Calculated properties

Calculations on Hg substituting for Zn (site 1 of 3) in SrZn11 (I41/amd) (1 in 22) with optB88-vdW (remark: doubtful: it includes the strain energy of another functional's geometry) yield a substitution energy of 0.0 eV.
Calculations on tin substituting for lead (next to 2 S and 4 Te) in Pb6SSeTe4 (P1, No. 1) (substituted fraction x = 1/18) with r2SCAN yield a substitution energy of 0.5 eV.
With r²SCAN+rVV10, we obtain for bromine substituting for tellurium (site 2 of 7) in ordered GeSb2Se0.5Te3.5 (Pm, No. 6) (substituted fraction x = 1/14) a substitution energy of -0.1 eV.
Calculations on arsenic substituting for sulfur (next to 1 Nb and 2 Ta) in TaNb2WS8 (Pmm2, No. 25) (substituted fraction x = 1/16) with GAM (remark: doubtful: it includes the strain energy of another functional's geometry) yield a substitution energy of 1.9 eV.
With PET-OMAD-S (machine-learned potential), we obtain for bismuth substituting for tin (next to 1 Ge and 3 Sn) in Sn5Ge4Si3 (Cm, No. 8) (substituted fraction x = 1/15) a substitution energy of 0.4 eV.
Calculations on indium substituting for tin in YNiSn (P31m, No. 157) (substituted fraction x = 1/9) with MACE-MPA-0 (machine-learned potential) yield a substitution energy of 0.5 eV.
Calculations on Re substituting for Ge (site 2 of 3) in IrGe4 (P3121) (1 in 24) with SCAN+rVV10 (remark: doubtful: it includes the strain energy of another functional's geometry) yield a substitution energy of 2.5 eV.
Calculations on cobalt substituting for iron (4-fold site) in Fe3B2 (P4/mbm, No. 127) (substituted fraction x = 1/24) with PET-OMat-S (machine-learned potential) yield a substitution energy of 0.0 eV.
Calculations on zinc substituting for nickel in half-Heusler UNiSn (substituted fraction x = 1/8) with HSE06 (remark: doubtful: it includes the strain energy of another functional's geometry) yield a substitution energy of -4.5 eV.
Calculations on gold substituting for silver in Co3Ag (P-6m2, No. 187) (substituted fraction x = 1/9) with PET-OMat-S (machine-learned potential) yield a substitution energy of -0.3 eV.
Calculations on indium substituting for tin in CdSnPSb (I212121, No. 24) (substituted fraction x = 1/8) with PBEsol yield a substitution energy of 0.0 eV.
With LDA, we obtain for iron substituting for germanium in A15 Mo3Ge (substituted fraction x = 1/8) (remark: doubtful: it includes the strain energy of another functional's geometry) a substitution energy of 1.3 eV.
With r2SCAN, we obtain for Hf substituting for Y (next to 12 Si) in Y2PtSi3 (P6/mmm) (1 in 8) (remark: doubtful) a substitution energy of 1.6 eV.
With MS-B86bl, we obtain for germanium substituting for silicon in CaRh2Si2 (I4/mmm, No. 139) (substituted fraction x = 1/10) (remark: doubtful: it includes the strain energy of another functional's geometry) a substitution energy of 0.2 eV.
Calculations on silver substituting for cadmium in ordered Cs2Cd0.5Zn0.5Pb (C2/m, No. 12) (substituted fraction x = 1/4) with HSE06 yield a substitution energy of 0.6 eV.
Calculations on rhodium substituting for cobalt (11-fold site) in Co3Zn2Ge2 (R-3m, No. 166) (substituted fraction x = 1/12) with PBEsol yield a substitution energy of -0.4 eV.
Calculations on magnesium substituting for cobalt in cobalt(III) phosphate (Pnma, No. 62) (substituted fraction x = 1/8) with BEEF-vdW (remark: not the ground state; doubtful: it includes the strain energy of another functional's geometry) yield a substitution energy of -3.9 eV.
With r²SCAN+rVV10, we obtain for iron substituting for silicon (site 5 of 5) in triclinic CaSi2O5 (substituted fraction x = 1/8) a substitution energy of 6.0 eV.
Calculations on platinum substituting for nickel (site 1 of 3) in Ni5AuAgIn5 (Cm, No. 8) (substituted fraction x = 1/15) with HSE06 yield a substitution energy of -0.9 eV.
With PBEsol, we obtain for titanium substituting for chromium (next to 8 Au and 4 Cr) in Cr3Au5 (Cmmm, No. 65) (substituted fraction x = 1/12) (remark: not the ground state) a substitution energy of -1.9 eV.
Calculations on Co substituting for Cr (site 2 of 2) in TiCrN2 (P-3m1) (1 in 12) with MACE-MPA-0 (machine-learned potential) (remark: not the ground state) yield a substitution energy of 1.3 eV.
Calculations on selenium substituting for sulfur (next to 3 Cd and 3 Pb) in Pb2CdS3 (P-3m1, No. 164) (substituted fraction x = 1/27) with HSE06 (remark: doubtful: it includes the strain energy of another functional's geometry) yield a substitution energy of 0.0 eV.
With r2SCAN, we obtain for phosphorus substituting for selenium in Zr5Sb3Se (P63/mcm, No. 193) (substituted fraction x = 1/4) a substitution energy of -0.5 eV.
Calculations on V substituting for Sb in Cu3SbSe4 (I-42m) (1 in 4) with LDA (remark: doubtful: it includes the strain energy of another functional's geometry) yield a substitution energy of -1.0 eV.
With MACE-MPA-0 (machine-learned potential), we obtain for a substitutional gadolinium dopant in bcc vanadium (substituted fraction x = 1/32) a substitution energy of 2.6 eV.
Calculations on niobium substituting for molybdenum in a sheet of molybdenum ditelluride (substituted fraction x = 1/12) with HSE06 (remark: doubtful: it includes the strain energy of another functional's geometry) yield a substitution energy of -0.5 eV.
Calculations on sulfur substituting for antimony in ordered Na2AgP0.5Sb0.5 (Amm2, No. 38) (substituted fraction x = 1/4) with AM05 (remark: doubtful: it includes the strain energy of another functional's geometry) yield a substitution energy of -0.4 eV.
Calculations on gallium substituting for germanium in TiGeO4 (P21212, No. 18) (substituted fraction x = 1/8) with PET-OMat-S (machine-learned potential) yield a substitution energy of 0.6 eV.
With PBEsol, we obtain for Hf substituting for Sc (site 1 of 3) in Sc3In3AlN7 (R3m) (1 in 9) a substitution energy of 0.2 eV.
Calculations on oxygen substituting for fluorine (6-fold site) in Cs2RbTiF6 (I4/m, No. 87) (substituted fraction x = 1/18) with r2SCAN (remark: doubtful: the run may have ended in a false, metastable or unconverged electronic or spin state) yield a substitution energy of 0.3 eV.
With LDA, we obtain for gallium substituting for aluminum (site 2 of 3) in FeAl6 (Cmcm, No. 63) (substituted fraction x = 1/24) (remark: doubtful: it includes the strain energy of another functional's geometry) a substitution energy of 0.1 eV.
Calculations on zirconium substituting for tungsten in VWCr2 (P4/mmm, No. 123) (substituted fraction x = 1/8) with PET-OMat-S (machine-learned potential) yield a substitution energy of 1.2 eV.